{"compound": "La3Th4Ga3", "space_group": "P63mc, no. 186", "method": "r2SCAN", "volume [Å³ per atom]": 29.8}
{"compound": "Nb8V3N12", "space_group": "P-31m", "system": "double counting: fixed, bands: pbesol, kelvin: 600", "method": "PBEsol+DMFT at 600 K with a fixed double counting", "magnetic ions' share of the states at the poorer edge of the gap by DMFT, taken as 0 if there is no gap or a wide band sets it [%]": 0.00}
{"compound": "CoFeScO4", "space_group": "R3m", "method": "r²SCAN+U", "net magnetic moment [μB per atom]": 0.00}
{"compound": "Cu2NbO3", "space_group": "P1", "method": "r2SCAN", "volume [Å³ per atom]": 13.2}